Calculated properties

| formula | system | method | remark | net growth per cycle of tantalum at a deposition temperature of 300 °C [atoms/nm²] |
|---|---|---|---|---|
| thermal atomic layer deposition of Al₃Ta from TaCl₅ followed by AlH(CH₃)₂ on the Al-terminated Al₃Ta(110) surface | doses: 10 Pa for 2 s then 100 Pa for 10 s, with 5 s purges | a mean-field microkinetic model on optB88-vdW//rev-vdW-DF2 (worse than guessing on published processes) | this model missed its lab check; saturation is unsure, as dense layers rebuild the surface; the cycles deposit an excess of the co-reactant's metal, off the film's composition; the amount may depend on the film's assumed reach; the co-reactant alone keeps depositing its own metal | 11 |